Crystal	Symmetry	System	Theory	Lowest optical phonon at the zone centre (negative if imaginary) [cm⁻¹]
CaCo2Si2 (calcium cobalt silicide)	I4/mmm	ε = +3% along [110], all other strain components zero	MACE-MPA-0 (machine-learned potential)	163.6
VGeBi	I4mm	-	hybrid DFT (HSE06)	72.71
intermetallic CoNi8	I4/mmm	-	PET-OMat-S (machine-learned potential)	178.6
Ga5P4Sb	R3m	-	SG4	37.64
MgCdSSe	P4/mmm	-	hybrid DFT (HSE06)	65.08
intermetallic Ta2FeCoPd4	Cmmm	-	DFT (r2SCAN)	-208.9
intermetallic Ti2Ni	I4/mmm	(001) in-plane biaxial strain of +2.4%, no out-of-plane cell relaxation	DFT-LDA	161.4
Mn2C (manganese carbide)	I4/mcm	-	DFT (r2SCAN)	123.9
AgNi5	Pmmm	on the lattice of AgCu5	DFT (PBEsol)	85.79
CoB	Pnma	-1.5% biaxial strain in the (010) plane	hybrid DFT (HSE06)	199.5
intermetallic RhCu2Ga	P4/mmm	-	MACE-MPA-0 (machine-learned potential)	123.8
LiLuNiSn	F-43m	+1% biaxial strain in the (001) plane	SevenNet-l3i5 (machine-learned potential)	113.1